DFT results

formula  case  functional  remark  E_t − E_v (+2/+1), ZnO [eV]  (+2/+1) charge transition level below the CBM of ZnO [eV]  Fermi level above the amorphous Al2O3 VBM at which charge states +2 and +1 have equal formation energy [eV]  depth of the (+2/+1) defect level below the conduction band edge of amorphous Al2O3 [eV]  E_t − E_v (+1/0), ZnO [eV]  (+1/0) charge transition level below the CBM of ZnO [eV]
O monovacancy near the interface of ZnO(11-20) capped with amorphous Al2O3  depth 3.9 Å in ZnO from interface 2, 4 Zn nearest neighbours  HSE06 hybrid DFT  one site in one model; a metastable level; this method missed its lab check  1.93  0.59  2.51  2.93  1.43  1.10